rock-salt InN (Fm-3m), Cd substituting for In, 1 in 16; DFT-HSE06; substitutional energy 1.95 eV
CuIr4P3Y2 (P-4m2, #115), tellurium dopant on a phosphorus site (4-fold site), 1 of 12 replaced; DFT-HSE06 (remark: doubtful: it includes the strain energy of another functional's geometry); substitutional energy 1.45 eV
Al5CuTi4 (P3m1, #156), zinc dopant on an aluminum site (site 4 of 5), 1 of 20 replaced; PET-OMAD-S (machine-learned potential); substitutional energy 0.34 eV
wurtzite MgTe, hafnium dopant on a magnesium site, 1 of 18 replaced; PET-OMat-S (machine-learned potential); substitutional energy 2.68 eV
CsMnTe2 (P-1), Cd substituting for Mn, 1 in 8; r²SCAN+rVV10 (remark: doubtful: it includes the strain energy of another functional's geometry); substitutional energy 0.79 eV
Al2As6GaIn3 (Pm, #6), germanium dopant on an aluminum site (site 2 of 2), 1 of 4 replaced; PET-MAD-S 1.6 (machine-learned potential); substitutional energy 1.38 eV
CoCu7 (P2/m, #10), nickel dopant on a copper site (site 4 of 5), 1 of 28 replaced; DFT-PBEsol; substitutional energy -0.03 eV
LaTaO4 (Cmc21), Gd substituting for Ta, 1 in 4; PET-OMat-S (machine-learned potential); substitutional energy 3.14 eV
Hg2LaZn (Fm-3m, #225), indium dopant on a zinc site, 1 of 8 replaced; DFT-PBEsol (remark: doubtful); substitutional energy -0.42 eV
Cd2Hg3Te7Zn2 (Cm, #8), bismuth dopant on a tellurium site (site 3 of 7), 1 of 21 replaced; rMS-RPBEl (remark: doubtful: it includes the strain energy of another functional's geometry); substitutional energy 1.50 eV
GaInSeTe, cadmium dopant on an indium site in a sheet, 1 of 9 replaced; PET-OMat-S (machine-learned potential); substitutional energy 0.47 eV
Ba3O5Si (I4/mcm, #140), lutetium dopant on a barium site (8-fold site), 1 of 12 replaced; r²SCAN+D3(BJ) (remark: doubtful: it includes the strain energy of another functional's geometry); substitutional energy 1.47 eV